{"compound": "AgCuBr₂", "space_group": "P4/mmm, #123", "method": "r2SCAN", "remark": "doubtful: the cell and its end members may not have kept one structure", "energy of mixing from AgBr and CuBr in the Fm-3m structure [meV/atom]": 45.60}